Simulation summary

DFT (r2SCAN) predicts that BaSrHfSnO6 [Pmmm] (-1.6% uniaxial strain along [010]) has a length of lattice vector a of 4.146 Å, a cell parameter along the b axis of 5.718 Å, a unit cell dimension c of 5.856 Å, a density of 7.393 g/cc, a mean NN distance of 2.211 Å and a minimum distance from O to its nearest neighbors of 2.038 Å.

DFT-PBEsol predicts that BaCdN2C2S2Cl2 [Pm] (on the lattice of BaPbN2C2S2Cl2) has an orientationally averaged effective hole mass (harmonic average) of 3.091 m0.

PBE+D3 gives Ga2SbBr [Cm] a calculated direct gap E_g,dir of 0.630 eV.

revTPSS predicts that ScAuH2F2 [R3m] (remark: doubtful: it includes the strain energy of another functional's geometry) has an E_f of -1.39 eV/atom.

LAK gives a two-dimensional crystal of Sb2Ge3O9 (+1.5% uniaxial strain in its plane, at right angles to a shortest lattice vector, other dimensions held) an electron affinity χ of 1.86 eV.

DFT-PBE gives InBSb2 [Cm] a volume of 22.5 Å³ per atom.

DFT-PBEsol gives lithium aluminum disulfide [R3m] (on the lattice of LiAlSe2) (remark: without LO-TO splitting) a highest-frequency Γ mode without LO–TO splitting of 533 1/cm.

SevenNet-0 (machine-learned potential) gives Pb2CaFeO4 [Pmmm] (remark: without LO-TO splitting) a highest-frequency Γ mode without LO–TO splitting of 532 1/cm.

PET-OMat-S (machine-learned potential) predicts that Ti2PdNiSi4 [Pm] has a volume of 14.7 Å³ per atom.

rigid-ion Morse (force field) predicts that SnSi3O8 [Cmmm] has an energy relative to the Immm ordering of -11.84 meV per atom.

DFT-PBE predicts that HfTaNb2N4 [P2/m] (at 5 GPa) has a volume of 10.8 Å³ per atom.

DFT-PBE predicts that a two-dimensional crystal of Hf4SSeTe6 has a D(E) averaged from about 0.2 eV below to about 0.2 eV above E_F of 0.162 states/eV per atom.